r2SCAN gives Au1 Pd2 V1 in #139 a bulk modulus of 171 GPa. r2SCAN+rVV10 gives Al4 P6 S18 in #5 a bulk modulus of 33 GPa. r2SCAN gives CuCr4VS8 in P3m1 a bulk modulus of 81 GPa. r2SCAN predicts that Ca2 Hf5 O12 in #2 has a bulk modulus of 158 GPa.